DFT results

| formula | space group | theory | result |
|---|---|---|---|
| C11H12N4O | P-1 | r2SCAN with spin–orbit coupling | valence-band spin splitting 0.00 meV; linear-in-k valence-band spin-splitting parameter 0.00 eV Å; CB spin splitting 0.00 meV; k-linear conduction-band spin-splitting coefficient 0.00 eV Å |
| monoclinic C7H8N2O | P2_1, #4 | r2SCAN with spin–orbit coupling | valence-band spin splitting 0.00 meV; CB spin splitting 0.00 meV |
| triclinic C5H7N3OS2 | P-1, #2 | r2SCAN with spin–orbit coupling | valence-band spin splitting 0.00 meV; linear-in-k valence-band spin-splitting parameter 0.00 eV Å; CB spin splitting 0.00 meV; k-linear conduction-band spin-splitting coefficient 0.00 eV Å |
| monoclinic Ba2Y2Zn8O13 | Cm, #8 | r2SCAN with spin–orbit coupling | valence-band spin splitting 0.00 meV; CB spin splitting 0.00 meV |
| K3AuSe2 | R-3c | r2SCAN with spin–orbit coupling | valence-band spin splitting 0.00 meV; linear-in-k valence-band spin-splitting parameter 0.00 eV Å; CB spin splitting 0.00 meV; k-linear conduction-band spin-splitting coefficient 0.00 eV Å |
| K2Li2GeO4 | P-1 | r2SCAN with spin–orbit coupling | valence-band spin splitting 0.00 meV; linear-in-k valence-band spin-splitting parameter 0.00 eV Å; CB spin splitting 0.00 meV; k-linear conduction-band spin-splitting coefficient 0.00 eV Å |
| rhombohedral NaLiHg2Cl6 | R-3, #148 | r2SCAN with spin–orbit coupling | valence-band spin splitting 0.00 meV; linear-in-k valence-band spin-splitting parameter 0.00 eV Å; CB spin splitting 0.00 meV; k-linear conduction-band spin-splitting coefficient 0.00 eV Å |
| NaBeVO4 | I-4 | r2SCAN with spin–orbit coupling | valence-band spin splitting 0.00 meV; CB spin splitting 0.00 meV |
| hexagonal WO3 | P6/mmm | r2SCAN with spin–orbit coupling | valence-band spin splitting 0.00 meV; linear-in-k valence-band spin-splitting parameter 0.00 eV Å; conduction-band split-off energy 0.31 eV; CB spin splitting 0.00 meV; k-linear conduction-band spin-splitting coefficient 0.00 eV Å |
| cubic Li3Bi | Fm-3m, #225 | r2SCAN with spin–orbit coupling | valence-band spin splitting 0.00 meV; linear-in-k valence-band spin-splitting parameter 0.00 eV Å; CB spin splitting 0.00 meV; k-linear conduction-band spin-splitting coefficient 0.00 eV Å |
| orthorhombic Y6O5F8 | C222, #21 | r2SCAN with spin–orbit coupling | valence-band spin splitting 0.00 meV; CB spin splitting 0.00 meV |
| orthorhombic C5H2S4 | P2_12_12_1, #19 | r2SCAN with spin–orbit coupling | valence-band spin splitting 1 meV; CB spin splitting 1 meV |